First-principles data

Calculations on hexagonal InGaO₃ (P6₃/mmc) with SevenNet-l3i5 (machine-learned potential) yield a ΔE_f of -1.72 eV/atom.

With SOGGA, we obtain for Ba₂Ca₂SbBiS (I4mm) a ΔE_f of -1.34 eV/atom.

Calculations on InB₃N₃Sb (P3m1) with RPA@r2SCAN (remark: doubtful: it includes the strain energy of another functional's geometry) yield a ΔE_f of -0.39 eV/atom.

With HSE06, we obtain for Ti₂Mn₂Pt₂AlGe (P4̄m2) a ΔE_f of -0.36 eV/atom.